When CFe3 in P6322, #182 (under biaxial strain of -2.25% in the (0001) plane) is calculated with DFT (PBEsol), the strain perpendicular to the (0001) plane is 2.136 %. When AlSr2Zn3 in P-6m2, #187 (under biaxial strain of +2% in the (11-20) plane) is calculated with DFT (PBEsol), the mean atomic volume is 25.3 A^3/atom. When RbSrCl3 in P4/mbm is calculated with DFT (PBEsol), the theoretical band gap Eg is 4.88 eV. When S4Se2Sn2V in Cm, #8 (collinear AFM, moments changing sign from one (001) plane to the next) is calculated with r2SCAN+D3(BJ), the highest spin magnetic moment among all atomic sites is 1.177 Bohr magnetons and the relative energy vs. FM start is -1.10 meV per V atom. When ordered Cs2Mg0.5Cd0.5Sn in C2/m, #12 is calculated with DFT (PBEsol), the mean atomic volume is 44.6 A^3/atom. When Cd4HgS4Te in Cm (+0.8% biaxial strain in the (001) plane) is calculated with Stillinger-Weber (force field), the mean atomic volume is 26.7 A^3/atom. When La2LiPt in Pmc21, #26 is calculated with DFT (r2SCAN), the mean atomic volume is 26.6 A^3/atom. When ordered IrAsTe0.25S0.75 in R3, #146 is calculated with revPBE0, the theoretical minimum direct energy gap is 3.122 eV and the median optical transition energy is 5.788 eV. We ran DFT-LDA on MgCdZn2S4 in R3m (+1.5% biaxial strain in the (0001) plane) and found that its directionally averaged hole effective mass (harmonic mean) is 0.486 m_0. We ran DFT (r2SCAN) on CuNi5P in P4/mmm, #123 (constrained to the Pt5CuP lattice) and found that its density of states within about 0.2 eV of the Fermi energy is 1.273 states/eV per atom, its spin polarization ratio near the Fermi energy is -58.56 % and its highest spin magnetic moment among all atomic sites is 0.683 Bohr magnetons. We ran DFT (PBEsol) on Fe2Ga5Sr in Immm, #71 (remark: without LO-TO splitting) and found that its highest optical phonon frequency at Γ is 324 1/cm. When Pt3Sb2Sn in Cmcm, #63 is calculated with DFT (PBEsol), the formation energy from the elements is -0.48 eV per atom.